{"compound": "In3GaTeSe3", "space_group": "P3m1", "system": "+2% uniaxial strain along [11-20]", "method": "PBE+D3(BJ)", "lattice constant a [Å]": 4.050, "lattice parameter c [Å]": 16.44, "calculated density [g/cm³]": 5.469, "mean nearest-neighbour distance [Å]": 2.653, "minimum first-shell coordination distance d_min of In [Å]": 2.620, "maximum distance from In to its first-shell neighbors [Å]": 2.793}
{"compound": "CsS2O6", "space_group": "No. 227", "method": "PBE+D3", "theoretical VBM–CBM gap [eV]": 0.00}
{"compound": "AsSbSeTe2", "system": "sheet, +1.5% biaxial strain in its plane", "method": "DFT (PBE)", "theoretical minimum direct band gap [eV]": 0.879}
{"compound": "BaSrZr2O6", "space_group": "No. 225", "system": "on the lattice of BaSrTi2O6", "method": "DFT (PBEsol)", "theoretical minimum direct band gap [eV]": 3.394}
{"compound": "HfReS2Te2", "space_group": "Imm2", "system": "+1% biaxial strain in the (001) plane", "method": "PET-MAD-S 1.6 (machine-learned potential)", "average volume per atom [Å³/atom]": 24.8}
{"compound": "K2LiSbCl6", "space_group": "No. 225", "method": "RPBE", "theoretical VBM–CBM gap [eV]": 2.95}
{"compound": "CoNiSnSi", "space_group": "P4mm", "method": "PET-OMat-S (machine-learned potential)", "average volume per atom [Å³/atom]": 14.1}
{"compound": "LuLa4Sc3Si4", "space_group": "C2/m", "method": "DFT (PBEsol)", "average volume per atom [Å³/atom]": 24.7}